Computed values

rhombohedral Ta7Fe6 [R-3m] / PBEsol / lattice constant a: 4.891 Å / lattice constant c: 26.60 Å / density: 14.48 g/cm³ / mean distance to the nearest neighbour: 2.540 Å / shortest distance from Ta to its first shell of neighbours: 2.526 Å / longest distance from Ta to its first shell of neighbours: 3.118 Å
1T-PtSe2 [P-3m1], -3% biaxial strain in the (0001) plane, other dimensions held / LDA / density of states within about 0.2 eV of the Fermi level: 0.260 states/eV per atom / mean Fermi velocity: 5.162 10⁵ m/s / energy relative to the unstrained cell: 33.60 meV/atom / mean in-plane stress, positive in tension: -9.483 GPa
tetragonal Ca2NiSn2O7 [P-421m] / PBE+U / largest spin moment on one atom: 1.770 μB
Ga7SbAs8 [Pm] / MACE-MPA-0 (machine-learned potential) / energy of formation: -0.26 eV per atom